W$_{2}$TaSi$_{6}$ (C2/m, No. 12) was studied in rVV10, where its density of electronic states g(E) within roughly 0.4 eV on either side of the Fermi level equals 0.227 states/eV per atom.

ordered Hf$_{0.4}$Zr$_{0.6}$N (Immm, No. 71) was studied in revPBE, where its density of electronic states g(E) within roughly 0.4 eV on either side of the Fermi level equals 0.313 states/eV per atom.

Within LDA, the point defect Zr$_{Ta}$ in C15 Co$_{2}$Ta (Fd-3m, No. 227) (1/8 substitution) is found to have a density of electronic states g(E) within roughly 0.4 eV on either side of the Fermi level of 1.452 states/eV per atom and a highest spin magnetic moment among all atomic sites of 0.004 μB.

Within PBE, a neutral Rh-on-Cu antisite (3-fold site) in CuRh2N2Cl2 (R3m) (28-atom cell) is found to have a density of electronic states g(E) within roughly 0.4 eV on either side of the Fermi level of 0.466 states/eV per atom.

The point defect Ta$_{Hf}^{0}$ (next to 4 Hf and 10 Si) in TaHf$_{3}$Si$_{8}$ (C222, No. 21) (calculated in a cell of 24 atoms) was studied in LAK, where its density of electronic states g(E) within roughly 0.4 eV on either side of the Fermi level equals 0.229 states/eV per atom.

Sn$_{3}$CuAu$_{2}$ (P-3m1, No. 164) was studied in RPBE, where its density of electronic states g(E) within roughly 0.4 eV on either side of the Fermi level equals 0.362 states/eV per atom.

MnAg$_{2}$SiO$_{4}$ (P-3m1, No. 164) (ε$_{biaxial}$ = +3%, strain plane (0001) in the ordered-cell basis) was studied in PBEsol, where its density of electronic states g(E) within roughly 0.4 eV on either side of the Fermi level equals 0.224 states/eV per atom, its spin polarization near E$_{F}$ equals -56.62 % and its highest spin magnetic moment among all atomic sites equals 2.649 μB.

Within PBE, body-centered cubic V is found to have a density of electronic states g(E) within roughly 0.4 eV on either side of the Fermi level of 1.632 states/eV per atom.

The point defect V$_{Ge}^{0}$ in ordered Pt$_{2}$Ge$_{0.5}$Si$_{0.5}$ (Cmmm, No. 65) (calculated in a cell of 24 atoms) was studied in PBE, where its density of electronic states g(E) within roughly 0.4 eV on either side of the Fermi level equals 0.346 states/eV per atom.

Re$_{3}$W$_{4}$ (I4mm, No. 107) was studied in LDA, where its density of electronic states g(E) within roughly 0.4 eV on either side of the Fermi level equals 0.771 states/eV per atom.

Within r2SCAN, TiN (I4/mmm) is found to have a density of electronic states g(E) within roughly 0.4 eV on either side of the Fermi level of 0.398 states/eV per atom.

The point defect Al$_{Zn}$ (site 1 of 2) in Sn$_{2}$Zn$_{3}$Pt$_{3}$ (Pmm2, No. 25) (doped with 8.33% aluminum) was studied in r2SCAN, where its density of electronic states g(E) within roughly 0.4 eV on either side of the Fermi level equals 0.290 states/eV per atom.

Within PBE, the point defect N$_{C}$ (next to 6 Mo) in Mo$_{2}$NbTaC$_{2}$ (P3m1, No. 156) (doped with 8.33% nitrogen) is found to have a density of electronic states g(E) within roughly 0.4 eV on either side of the Fermi level of 0.408 states/eV per atom.

SrPbNb2O6 (Fm-3m) was studied in PBEsol, where its density of electronic states g(E) within roughly 0.4 eV on either side of the Fermi level equals 0.309 states/eV per atom.

Within PBE, the point defect V$_{Hf}^{0}$ (site 1 of 2) in Nb$_{2}$TaHf$_{3}$C$_{6}$ (P-3m1, No. 164) (calculated in a cell of 36 atoms) is found to have a density of electronic states g(E) within roughly 0.4 eV on either side of the Fermi level of 0.255 states/eV per atom.

The point defect Br$_{Te}$ (next to 1 Ag, 1 Al and 2 Cd) in AlCd$_{2}$AgTe$_{4}$ (Pmm2, No. 25) (1/16 substitution) was studied in PBE+D4, where its density of electronic states g(E) within roughly 0.4 eV on either side of the Fermi level equals 0.087 states/eV per atom.

Within LDA, Sb substituting for S (site 5 of 7) in W3NbS7Se (P3m1) (4.76% Sb) is found to have a density of electronic states g(E) within roughly 0.4 eV on either side of the Fermi level of 0.329 states/eV per atom.

The point defect V$_{C}^{0}$ (4-fold site) in WSiC$_{2}$ (P6$_{3}$mc, No. 186) (calculated in a cell of 32 atoms) was studied in PBE, where its density of electronic states g(E) within roughly 0.4 eV on either side of the Fermi level equals 0.409 states/eV per atom.

The point defect V$_{Li}^{0}$ in PdCdLi$_{2}$ (Fm-3m, No. 225) (calculated in a cell of 32 atoms) was studied in PBEsol, where its density of electronic states g(E) within roughly 0.4 eV on either side of the Fermi level equals 0.317 states/eV per atom.

Nb (Im-3m) was studied in LDA, where its density of electronic states g(E) within roughly 0.4 eV on either side of the Fermi level equals 1.320 states/eV per atom.

Within rSCAN, GeSi$_{2}$C$_{3}$ (Cm, No. 8) is found to have a density of electronic states g(E) within roughly 0.4 eV on either side of the Fermi level of 0.189 states/eV per atom.

The point defect V$_{Mg}^{0}$ in Ag$_{4}$Mg$_{3}$Li (Im-3m, No. 229) (calculated in a cell of 32 atoms) was studied in PBE, where its density of electronic states g(E) within roughly 0.4 eV on either side of the Fermi level equals 0.305 states/eV per atom.

Within r2SCAN, CoRuV$_{2}$Ge$_{2}$ (Pmn2$_{1}$, No. 31) is found to have a density of electronic states g(E) within roughly 0.4 eV on either side of the Fermi level of 0.874 states/eV per atom.

Within PBEsol, TiNbBa$_{2}$O$_{6}$ (P4/mmm, No. 123) is found to have a density of electronic states g(E) within roughly 0.4 eV on either side of the Fermi level of 0.202 states/eV per atom.

Within PBEsol, the point defect F$_{O}$ (4-fold site) in NbSrO$_{3}$ (C2/m, No. 12) (1/18 substitution) is found to have a density of electronic states g(E) within roughly 0.4 eV on either side of the Fermi level of 0.253 states/eV per atom.

ordered HfSe$_{1.25}$Te$_{0.75}$ (Cm, No. 8) was studied in SCAN, where its density of electronic states g(E) within roughly 0.4 eV on either side of the Fermi level equals 0.166 states/eV per atom.

Within LDA, the point defect Pb$_{Ta}$ (site 1 of 2) in NbTa$_{3}$Hf$_{2}$C$_{6}$ (P2/m, No. 10) (1/6 substitution) is found to have a density of electronic states g(E) within roughly 0.4 eV on either side of the Fermi level of 0.273 states/eV per atom.

Within LDA (VWN), MnP-type PdGe is found to have a density of electronic states g(E) within roughly 0.4 eV on either side of the Fermi level of 0.271 states/eV per atom.

α-ThSi2-type LaSi$_{2}$ was studied in PBE, where its density of electronic states g(E) within roughly 0.4 eV on either side of the Fermi level equals 0.474 states/eV per atom.

Within revTPSS, the point defect Vac$_{V}^{0}$ in VTaN$_{2}$ (P-6m2, No. 187) (calculated in a cell of 36 atoms) is found to have a density of electronic states g(E) within roughly 0.4 eV on either side of the Fermi level of 0.273 states/eV per atom.

Within vdW-DF-C09, VTi$_{2}$N$_{3}$ (I4/mmm, No. 139) is found to have a density of electronic states g(E) within roughly 0.4 eV on either side of the Fermi level of 0.551 states/eV per atom.

The point defect Zn$_{Au}$ in Sn$_{2}$InAu (P-6m2, No. 187) (doped with 12.5% zinc) was studied in WC, where its density of electronic states g(E) within roughly 0.4 eV on either side of the Fermi level equals 0.458 states/eV per atom.